First-principles data

PbSb2O6-type CaSb2O6 in P-31m | HSE06 with spin-orbit coupling where it matters, at 300 K | m*_DOS,e (HSE06) 0.41 m₀
CaHg₃Te₄ in No. 215 | r2SCAN+rVV10 | volume per atom 37.0 Å³ per atom
Ba₇O₄₈SnTa₁₆ in No. 162 | r2SCANh | volume per atom 15.4 Å³ per atom
MgBeSn2P4 in I-4 | DFT (r2SCAN) | heat of formation -0.33 eV atom⁻¹